Simulation summary

At the DFT code (r2SCAN) level, nitrogen-doped SnO2 containing 15 mol% GeO2, with a dopant concentration of 10^15.4 cm⁻³, after growth in 10^0 bar of hydrogen at 600 °C and anion share 1 (remark: hydrogen from H2 or its compound with the anion, whichever gives it the lower chemical potential; an upper limit) shows a log10 concentration at the solubility limit (at./cm³) of 10.00.
According to HSE06 defect and phase energies in mass-action equilibrium, Cd-doped GaSe (10^16.1 cm⁻³) grown at 500 °C with an anion share of 1 has a log10 concentration at the solubility limit (at./cm³) of 15.14 and a dopant chemical potential relative to saturation of 0.290 eV.
At the DFT code (r2SCAN) level, ZnO, doped with 10^18.3 cm⁻³ N, grown at 700 °C with anion share 0.9 and 10^−0.5 bar of hydrogen (remark: hydrogen from H2 or its compound with the anion, whichever gives it the lower chemical potential; an upper limit) shows a log10 concentration at the solubility limit (at./cm³) of 10.00.
According to VASP (PBEsol), CuInSe2 (dopant: Zn, doping density: 10^20.3/cm³, growth: 950 °C at anion share 0.8 and Cu share 0.8) (remark: a lower limit) has a log10 concentration at the solubility limit (at./cm³) of 21.50.
At the HSE (33% exact exchange) defect and phase energies in mass action level, MgTe containing 40% ZnTe, grown at 1000 °C at an anion share of 1 and doped with lithium (10^20.6 cm⁻³) and aluminum (10^20.5 cm⁻³) shows a log10 concentration at the solubility limit (at./cm³) of 21.01 and a dopant chemical potential relative to saturation of -0.112 eV.
According to VASP (PBEsol with hybrid band edges), CuAlS2 (dopant: Zn, doping density: 10^18.5/cm³, growth: 950 °C at anion share 1 and Cu share 0.75) has a log10 concentration at the solubility limit (at./cm³) of 21.06 and a dopant chemical potential relative to saturation of -0.742 eV.